Calculated properties

Pt$_{4}$Pd$_{5}$Zn$_{4}$ (No. 87)
functional: r2SCAN meta-GGA
lattice constant a: 9.674 Å
lattice constant c: 4.020 Å
density: 13.89 g/cm³
mean distance to the nearest neighbour: 2.598 Å
shortest distance between two atoms: 2.575 Å

Ag$_{2}$CdSiS$_{2}$Se$_{2}$ (No. 42)
functional: optPBE-vdW
electron effective mass: 0.13 m_e

In$_{3}$Se$_{2}$S (No. 156), neutral vacancy on the indium sublattice (VIn) (site 1 of 6), 36-atom supercell
functional: DFT-LDA
remark: doubtful: the moment doesn't fit the electron count, so bands are partly filled on this k-mesh
net spin moment of the cell: 0.510 μB
largest spin moment on one atom: 0.048 μB

Ba$_{5}$Ga (No. 123)
functional: DFT (PBEsol)
volume: 49.1 Å³/atom